Compound  Symmetry  System  Functional  Result
BiBaO2Cl  Cmcm  -  r2SCAN+rVV10  theoretical density 6.39 g/cm^3; E_compound − E_competing phases -62 meV per atom; cohesive energy E_c 4.66 eV per atom
Co11Tm3B4  P6/mmm  -  r²SCAN  atomic volume 11.5 Å³/atom
PtIrSi  Pnma  -  r²SCAN  theoretical density 15.39 g/cm^3; E_compound − E_competing phases -73 meV per atom; cohesive energy E_c 6.57 eV per atom; density of states at the Fermi energy 0.27 per eV per atom
CoKS2  R-3m  -  r2SCAN+rVV10  atomic volume 18.1 Å³/atom
MgLiCl3  P2_1/m  -  r2SCAN+rVV10  theoretical density 2.28 g/cm^3; E_compound − E_competing phases 21 meV per atom; cohesive energy E_c 3.64 eV per atom
HfNF  P2_1/m  -  r²SCAN  shear modulus 67 GPa; Young's modulus (Y) 177 GPa
Pd9B  P-31m  ion: H, by: interstitial, directions: 3  a learned potential (on structures that it relaxed and DFT didn't)  3D migration barrier of interstitial H (machine-learning potential) 0.28 eV
Ni4SiP  P-6  -  r²SCAN  theoretical density 7.47 g/cm^3; E_compound − E_competing phases 13 meV per atom; cohesive energy E_c 4.96 eV per atom; density of states at the Fermi energy 0.36 per eV per atom